Simulation summary

Q: What does PET-OMat-S (machine-learned potential) give for hexagonal VTaN2 [P-6]?
A: The elastic constant C44 is 154.3 GPa.

Task: estimate the PET-OMAD-S (machine-learned potential) result for tetragonal ZnHg3S2Se2 [I4/mmm].
Answer: elastic constant C44 22.62 GPa, Poisson's ratio (Hill average) 0.338, longitudinal speed of sound in a polycrystal 3.486 km/s, transverse speed of sound in a polycrystal 1.723 km/s and elastic Debye temperature 210.1 K

Q: What does MACE-MPA-0 (machine-learned potential) give for hexagonal GaIn2AlO6 [P-6m2]?
A: The elastic constant C44 is 99.54 GPa, the Poisson's ratio (Hill average) is 0.300, the longitudinal speed of sound in a polycrystal is 6.702 km/s, the transverse speed of sound in a polycrystal is 3.582 km/s and the elastic Debye temperature is 525.8 K.

Task: estimate the MACE-MPA-0 (machine-learned potential) result for tetragonal VNb4Si [P4/mcc].
Answer: elastic constant C44 63.45 GPa, Poisson's ratio (Hill average) 0.364, longitudinal speed of sound in a polycrystal 5.374 km/s, transverse speed of sound in a polycrystal 2.486 km/s and elastic Debye temperature 324.9 K